Calculated properties

| compound | symmetry | system | method | remark | result | experiment |
|---|---|---|---|---|---|---|
| Ag9Cu3V4O16 (silver copper vanadium oxide) | P1 | - | r2SCAN | - | shear modulus of elasticity 16 GPa; elastic modulus 46 GPa | - |
| Mg2HfO4 (magnesium hafnium oxide) | R-3m | - | r2SCAN+rVV10 | - | ρ 6.27 g/cm³; energy above the lowest-energy combination of other phases 169 meV/atom; E_coh 6.34 eV per atom | - |
| LiAl16Te8S16(20-1) slab | Cm | - | r2SCAN | - | surface energy 0.5 J m⁻² | - |
| SrTi3O7 (strontium titanium oxide) | P21/m | - | r2SCAN | - | bulk modulus K 143 GPa | - |
| GaB6 (gallium boride) | C2/m | - | r2SCAN | - | ρ 3.59 g/cm³; energy above the lowest-energy combination of other phases 81 meV/atom; E_coh 5.63 eV per atom; Fermi-level density of states 0.06 per eV per atom | - |
| PdZrTe2 (palladium zirconium telluride) | P3m1 | - | r2SCAN | - | ΔH_f -0.8 eV per atom | - |
| ErY2CuO6 | C2/m | (10-1) surface | r2SCAN | - | surface energy 1.1 J m⁻² | - |
| Na2Mg2Zr8In3N4 | P3m1 | - | r2SCAN | - | weighted surface energy γ̄ (Wulff shape) 0.70 J m⁻²; relative area of the most exposed facet family in the Wulff construction 62 %; flatness of the Wulff polyhedron 3.05; elongation of the Wulff shape 1; Wulff shape sphericity Ψ 0.72; formation energy at a particle size of 5 nm -0.825 eV per atom | - |
| Al2TiO5 (aluminum titanium oxide) | Cc | (11-2) facet | r2SCAN | - | surface energy 1.6 J m⁻² | - |
| V3W2Bi2 | I4/mmm | - | r2SCAN | - | ρ 11.64 g/cm³; energy above the lowest-energy combination of other phases 89 meV/atom; E_coh 4.90 eV per atom; Fermi-level density of states 0.49 per eV per atom | - |
| CoSc10AlTa2Nb10O48 | P1 | - | r2SCAN | - | mean atomic volume 11 Å^3/atom | - |
| MgSc5Nb6O24 (magnesium scandium niobium oxide) | P-1 | - | HSE06 | - | calculated energy band gap 4.7 eV | - |
| Al35CmN36 | P3m1 | - | r2SCAN | the magnetic order is undecided | largest local moment 6.08 μB; J_s 0.11 T; E(lowest non-FM order) − E(FM) 0.0 meV per magnetic atom | - |
| TlIn3As2P2 | Cmm2 | - | r2SCAN | - | bulk modulus K 59 GPa | - |
| Bi2PtSe2 (bismuth platinum selenide) | P1 | - | r2SCAN | - | ρ 9.44 g/cm³; energy above the lowest-energy combination of other phases 128 meV/atom; E_coh 3.32 eV per atom; Fermi-level density of states 0.42 per eV per atom | - |
| intermetallic Co28Ni | I-43m | - | r2SCAN | - | shear modulus of elasticity 70 GPa; elastic modulus 189 GPa | - |
| ZrTe (zirconium telluride) | I41md | - | r2SCAN+rVV10 | - | ΔH_f -1.1 eV per atom | - |
| NaHg11Zn5RuO18 | P1 | - | r2SCAN | - | ΔH_f -0.7 eV per atom | - |
| Pt3InSn5 | C2/c | (310) surface | r2SCAN | - | electron work function 4.3 eV | - |
| Cd3O2S | Cc | - | r2SCAN | - | shear modulus of elasticity 16 GPa; elastic modulus 45 GPa | - |
| Ti2SnO5 (titanium tin oxide) | Cmcm | - | r2SCAN | - | ΔH_f -2.7 eV per atom | - |
| rock-salt ThP | - | - | r2SCAN | - | ρ 8.65 g/cm³; energy above the lowest-energy combination of other phases -310 meV/atom; E_coh 6.40 eV per atom; Fermi-level density of states 0.60 per eV per atom | density = 8.813 g/cm³ (X-ray), cohesive energy = 1270 kJ/mol (heats of formation) |
| ZrCu2As2 (zirconium copper arsenide) | Pnma | - | r2SCAN+rVV10 | - | mean atomic volume 17 Å^3/atom | - |
| intermetallic WRu2Ir(010) slab | Pmm2 | - | r2SCAN | - | surface energy 2.9 J m⁻² | - |
| intermetallic La4Os(103) slab | I41/amd | - | LDA | - | surface energy 0.8 J m⁻² | - |
| KYPd6Se8 (potassium yttrium palladium selenide) | Pm-3 | - | r2SCAN | - | mean atomic volume 22 Å^3/atom | - |
| VRu6Ir2 | Cmcm | (310) surface | r2SCAN | - | electron work function 4.8 eV | - |
| AcPdIn | P-62m | - | PBEsol | - | mean atomic volume 25 Å^3/atom | - |
| ZnBe3Te4 (zinc beryllium telluride) | Pmn21 | - | r2SCAN | - | net magnetic moment μ 0.0 μ_B/atom | - |
| Ga7RhTi8O28 (gallium rhodium titanium oxide) | P1 | - | r2SCAN | - | ΔH_f -2.6 eV per atom | - |
| BeTi(AsO4)2 | I-4 | - | HSE06 | - | calculated minimum direct band gap 5.27 eV; calculated E_g^SOC 5.27 eV; ρ 2.84 g/cm³; energy above the lowest-energy combination of other phases 27 meV/atom | - |
| RuGa2Sb6 (ruthenium gallium antimonide) | P-1 | - | r2SCAN+rVV10 | - | bulk modulus K 74 GPa | - |